First-principles data

orthorhombic titanium silicide (TiSi2) in Cmcm, Os dissolved, chemical-potential range limited by precipitation of the pure elements or by vacancies forming spontaneously, without other compounds as competing phases by RPBE on r2SCAN geometries (remark: the same calculation in r2SCAN missed its lab check; this route is in doubt) -> Q (V_Ti mechanism, equilibrium, Ti-rich, from the most stable site) 8.86 eV, activation energy for Ti-vacancy-mediated diffusion at equilibrium under Si-rich conditions, referenced to the most stable site 5.41 eV
hexagonal titanium silicide (Ti5Si3) in P63/mcm, Cd dissolved, chemical-potential range limited by precipitation of the pure elements or by vacancies forming spontaneously, without other compounds as competing phases by PBEsol on r2SCAN geometries (remark: the same calculation in r2SCAN missed its lab check; this route is in doubt) -> Q (V_Ti mechanism, equilibrium, Ti-rich, from the most stable site) 6.57 eV, activation energy for Ti-vacancy-mediated diffusion at equilibrium under Si-rich conditions, referenced to the most stable site 4.14 eV
TiN in Fm-3m, dissolved Rh, rich limits set by the pure elements or spontaneous vacancies, ignoring other compounds by RPBE on r2SCAN geometries (remark: the same calculation in r2SCAN missed its lab check) -> Q (V_Ti mechanism, equilibrium, Ti-rich, from the most stable site) 4.64 eV, activation energy for N-vacancy-mediated diffusion at equilibrium under Ti-rich conditions, referenced to the most stable site 2.94 eV, activation energy for Ti-vacancy-mediated diffusion at equilibrium under N-rich conditions, referenced to the most stable site 2.26 eV, Q (V_N mechanism, equilibrium, N-rich, from the most stable site) 7.62 eV
tetragonal titanium nitride (Ti2N) in P42/mnm, Cr dissolved, chemical-potential range limited by precipitation of the pure elements or by vacancies forming spontaneously, without other compounds as competing phases by RPBE on r2SCAN geometries (remark: the same calculation in r2SCAN missed its lab check) -> Q (V_Ti mechanism, equilibrium, Ti-rich, from the most stable site) 5.55 eV, activation energy for Ti-vacancy-mediated diffusion at equilibrium under N-rich conditions, referenced to the most stable site 3.77 eV
hexagonal titanium boride (TiB2) in P6/mmm, Zn dissolved, chemical-potential range limited by precipitation of the pure elements or by vacancies forming spontaneously, without other compounds as competing phases by PBEsol on r2SCAN geometries (remark: the same calculation in r2SCAN missed its lab check; may not be converged with the cell's size; this route is in doubt) -> Q (V_Ti mechanism, equilibrium, Ti-rich, from the most stable site) 13.57 eV, activation energy for Ti-vacancy-mediated diffusion at equilibrium under B-rich conditions, referenced to the most stable site 7.49 eV